{"compound": "Cu2TmGe2", "space_group": "I4/mmm", "method": "r2SCAN", "CIELAB lightness L*": 75, "CIE a*": 4, "CIELAB b* (+ yellow, − blue)": 1, "CIELAB chroma C*": 4}
{"compound": "Ni4BaSi12", "space_group": "Im-3", "method": "r2SCAN", "CIELAB lightness L*": 80, "CIE a*": 3, "CIELAB b* (+ yellow, − blue)": -3, "CIELAB chroma C*": 4}
{"compound": "Ru3Y2Ge5", "space_group": "Ibam", "method": "r2SCAN", "CIELAB lightness L*": 73, "CIE a*": -2, "CIELAB b* (+ yellow, − blue)": 1, "CIELAB chroma C*": 2}
{"compound": "C15 ScIr2", "space_group": "Fd-3m", "method": "r2SCAN", "CIELAB lightness L*": 88, "CIE a*": -2, "CIELAB b* (+ yellow, − blue)": 0.00, "CIELAB chroma C*": 2}
{"compound": "CaBe2Ge2-type Ni2PrAs2", "method": "r2SCAN", "CIELAB lightness L*": 76, "CIE a*": -2, "CIELAB b* (+ yellow, − blue)": 2, "CIELAB chroma C*": 3}
{"compound": "Zr2CuAu3Al2", "space_group": "P3m1", "method": "r2SCAN", "CIELAB lightness L*": 76, "CIE a*": 0.00, "CIELAB b* (+ yellow, − blue)": 0.00, "CIELAB chroma C*": 0.00}
{"compound": "NiNb4B", "space_group": "P4/mcc", "method": "r2SCAN", "CIELAB lightness L*": 81, "CIE a*": 0.00, "CIELAB b* (+ yellow, − blue)": 4, "CIELAB chroma C*": 4}
{"compound": "RhSc6Se2", "space_group": "P-62m", "method": "r2SCAN", "CIELAB lightness L*": 76, "CIE a*": 1, "CIELAB b* (+ yellow, − blue)": 14, "CIELAB chroma C*": 14}
{"compound": "palladium monogermanide", "space_group": "P63/mmc", "method": "r2SCAN", "CIELAB lightness L*": 82, "CIE a*": -1, "CIELAB b* (+ yellow, − blue)": 2, "CIELAB chroma C*": 2}
{"compound": "Au3Ni", "space_group": "I4/mmm", "method": "r2SCAN", "CIELAB lightness L*": 82, "CIE a*": 0.00, "CIELAB b* (+ yellow, − blue)": 2, "CIELAB chroma C*": 2}
{"compound": "Be2PtCo", "space_group": "Fm-3m", "method": "r2SCAN", "CIELAB lightness L*": 82, "CIE a*": -3, "CIELAB b* (+ yellow, − blue)": 4, "CIELAB chroma C*": 5}
{"compound": "Ga3ZrSc", "space_group": "Cmcm", "method": "r2SCAN", "CIELAB lightness L*": 75, "CIE a*": 0.00, "CIELAB b* (+ yellow, − blue)": 0.00, "CIELAB chroma C*": 0.00}